Computed values

strontium niobium oxynitride in Ima2, #46 / r²SCAN (remark: has imaginary modes) / most imaginary phonon frequency: -83 cm-1 / highest phonon frequency: 991 cm-1 / highest longitudinal phonon frequency at gamma: 991 cm-1
Mg3PN in R-3c, #167 / r²SCAN (remark: has imaginary modes) / most imaginary phonon frequency: -46 cm-1 / highest phonon frequency: 637 cm-1 / highest longitudinal phonon frequency at gamma: 637 cm-1